NbNi4 (space group I4/m) / DFT (PBEsol) / elastic stiffness constant C33: 302.1 GPa / elastic stiffness constant C44: 118.6 GPa / Poisson's ratio νH in the Hill approximation: 0.342 / polycrystalline longitudinal sound velocity: 6.028 km s⁻¹ / polycrystalline transverse sound velocity: 2.955 km s⁻¹ / ΘD (elastic): 436.2 K
AlGaN₂ (space group P3m1, trigonal) / PET-OMAD-S (machine-learned potential) / mean phonon thermal conductivity κph at a temperature of 300 K: 159.1 W/m-K / κ_lat ⊥ c at 300 K: 182.7 W/m-K / c-axis lattice thermal conductivity at 300 K: 111.7 W/m-K / isotopically pure lattice thermal conductivity κ_pure at 300 K, averaged over x, y and z: 171.3 W/m-K
Fe₅Hf (space group F-43m, cubic) / optPBE-vdW / total magnetic moment per atom: 1.7 μB/atom
AlTlPAs (space group P-4m2, tetragonal) / r2SCAN+D3(BJ) / hole effective mass mh* harmonically averaged over directions: 0.122 m_0
ZnScAl₂ (space group F-43m, cubic), keeping the Mg₂ScZn lattice / hybrid DFT (HSE06) / calculated bandgap: 0.0 eV
GaAu₆Sr₄Si (space group Fmm2, orthorhombic) / DFT (r2SCAN) / density: 9.065 g/cm^3 / nearest-neighbor distance averaged over all atoms: 2.806 Å / unit cell dimension a: 8.091 Å / cell length b: 9.241 Å / unit cell dimension c: 15.97 Å / average bond length from Ga to its 3 closest atoms: 2.590 Å
PdMoZr₂ (space group P4/mmm, tetragonal) / HISS / average volume per atom: 19 Å^3/atom
Al₃PAs₂ (space group I-4m2, tetragonal), +1.6% biaxial (110) strain at constant perpendicular cell length / GFN1-xTB (tight binding) (remark: without LO-TO splitting) / highest Γ-point phonon frequency: 384 cm^-1
Al₄PAs₂Sb (space group R3m, rhombohedral) / PET-OMAD-S (machine-learned potential) / elastic stiffness constant C44: 29.78 GPa / Poisson's ratio νH in the Hill approximation: 0.286 / estimated Vickers hardness (empirical correlation): 4.859 GPa / polycrystalline longitudinal sound velocity: 5.463 km s⁻¹ / polycrystalline transverse sound velocity: 2.988 km s⁻¹ / ΘD (elastic): 345.6 K
LiCaCl3 (space group R3c) / DFT (PBEsol) / relative permittivity εr (electronic contribution, averaged over directions): 2.969 / mean long-wavelength refractive index: 1.723 / refractive index difference ne − no: -0.005
rutile iridium oxide, uniaxial [001] strain of +3% / DFT (PBEsol) / intrinsic resistivity at 300 K: 8 μΩ·cm [measured: unstrained IrO2 (P42/mnm): resistivity 50 μΩ cm (300 K)]
AlMg₃B₈ (space group P6/mmm, hexagonal) / r2SCAN+rVV10 / DOS within ~0.4 eV of EF: 0.181 states/eV per atom